Calculated properties

Formula, Space group, System, Method, Remark, Result, lab value
Li3TaO4, Pmn21, "neutral Ta vacancy, 32-atom cell", PBEsol, -, average outward displacement of the defect's nearest neighbors -0.539 angstrom; displacement d_max of the most displaced host atom 1.716 angstrom, -
NiPtSi2, "Pm, No. 6", "germanium incorporated on the silicon sublattice (Ge_{Si}) (next to 2 Ni, 4 Pt and 5 Si), dopant: Ge, 16.7%", r2SCAN+SOC, -, average DOS within approximately ±0.4 eV of the Fermi level 0.276 states/eV per atom, -
ordered CdTe0.5Se0.5, "R3m, No. 160", -, PBEsol, -, volume 31 Å³ per atom, -
Zn4SSeTe2, Amm2, "neutral Zn vacancy (next to 2 S and 2 Te), 32-atom cell, from the pure elements", PBE, -, E_form 2.3 eV, -
ordered AlAs0.5Sb0.5, "P3m1, No. 156", "tin incorporated on the arsenic sublattice (Sn_{As}), 1 of 9 replaced", LAK, doubtful: it includes the strain energy of another functional's geometry, ΔE_sub 2.1 eV, -
cubic perovskite MgKF3, -, -, PBEsol, -, calculated widest DOS gap near the Fermi level EF 7.115 eV; calculated energy of the lowest unoccupied state relative to the highest occupied state 7.115 eV, -
ordered Ga0.75Al0.25As, "Cm, No. 8", "neutral gallium-on-aluminum antisite (Ga_{Al}), 32-atom supercell, referenced to the pure elements", SevenNet-l3i5 (machine-learned potential), -, E_form 0.3 eV, -
B1 ZrN, -, "(001)-oriented surface, 6.9 Å thick film", LDA, -, average DOS within approximately ±0.2 eV of the Fermi level 0.319 states/eV per atom, -
GeSiN2O, "Cc, No. 9", -, PBEsol, -, volume 13 Å³ per atom, -
Bi2Te3, R-3m, -, SevenNet-0+D3(BJ) (machine-learned potential), -, ΔHf -0.3 eV per atom, formation enthalpy -78.24 kJ/mol (298 K)
Cu2InGaO4, P-3m1, "Si substituting for Ga, 1 in 4", LDA, doubtful: it includes the strain energy of another functional's geometry, ΔE_sub -0.4 eV, -
Al2Mg, "Cmcm, No. 63", "neutral aluminum vacancy defect (v_{Al}) (next to 8 Al and 4 Mg), supercell of 36 atoms", r2SCAN, -, average DOS within approximately ±0.4 eV of the Fermi level 0.418 states/eV per atom, -
C40 TaSi2, P6422, "(0001) surface, 10.9 Å film", revPBE, -, average DOS within approximately ±0.2 eV of the Fermi level 0.713 states/eV per atom, -
Sn2Pb3Se2Te3, "Imm2, No. 44", "(010)-oriented surface, 9.4 Å thick film", PBEsol, -, EA 3.9 eV, -
LuF3, "P-3m1, No. 164", "(11-20)-oriented surface, 5.8 Å thick film", PBE, -, EA 1.8 eV, -
Mg4Sn2SiGeN8, P1, -, PBEsol, -, direction-averaged optical dielectric constant 5.377; directionally averaged long-wavelength refractive index 2.319, -